First-principles data

Within HISS, O interstitial near the amorphous HfO2/amorphous In2O3 interface (layer: amorphous In2O3, distance from interface 2: 2.3 Å, bonded atoms: 1 In + 1 O (charge +2), 3 In (charge -2)) (remark: one site in one model; the glass itself may hold the carrier; the defect moves or rebonds away from this site; not converged with the cell's size; its depth differs with its charge; the same calculation in HSE06 missed its lab check) is found to have an E(0/-2) − E_V, with E_V of amorphous In2O3 of 2.47 eV.